DFT results

formula, space group, functional, remark, result
cubic gold(I) nitride, "Pm3̄m, no. 221", MACE-MPA-0 (machine-learned potential), -, elastic stiffness constant C11 107.9 GPa; elastic stiffness constant C12 50.66 GPa; elastic stiffness constant C44 -0.59 GPa
Cs2LiSb, F-43m, MACE-MPA-0 (machine-learned potential), doubtful: the cell is unstable against strain in DFT, elastic stiffness constant C11 27.12 GPa; elastic stiffness constant C12 11.72 GPa; elastic stiffness constant C44 -25.55 GPa
tetragonal O4 Sb1 Y1, "I4₁/a, no. 88", GGA-PBEsol, doubtful: the cell is unstable against strain in DFT, elastic stiffness constant C11 260.1 GPa; elastic stiffness constant C12 132.4 GPa; elastic stiffness constant C13 74.19 GPa; elastic stiffness constant C33 215.9 GPa; elastic stiffness constant C44 28.98 GPa
cubic Cu1 In1 Pt2, "Fm3̄m, no. 225", BEEF-vdW, doubtful: the cell is unstable against strain in DFT, elastic stiffness constant C11 103.4 GPa; elastic stiffness constant C12 170.7 GPa; elastic stiffness constant C44 65.49 GPa